DFT results

We ran r²SCAN with half a core hole on an O atom (neighbours Ga at 1.93 Å (which has 4 O), Zn at 2.01 Å (5 O), Zn at 2.06 Å (4 O), In at 2.23 Å (6 O); 3.59 Å from the defect) at an O vacancy (charge +2; the missing O was bonded to 1 In and 3 Zn; nearest metals Zn at 2.0 Å, In at 2.2 Å, Zn at 2.4 Å, Zn at 2.7 Å and Zn at 3.3 Å) in InGaZnO4 in the amorphous phase (remark: such values missed their lab check; a learned potential made the glass; includes a lasting rearrangement of the glass) and found that its O K-edge XANES onset shift (same atom, with defect minus without) is -0.03 eV and its defect-induced shift of the same atom's O K-edge absorption centroid is -0.07 eV.